DFT results

When CoRh2 (Pnma) is calculated with r²SCAN, the bulk modulus is 236 GPa.
We ran r2SCAN+rVV10 on Ba3Mn2As2Te2 (Pnma) and found that its bulk modulus is 35 GPa.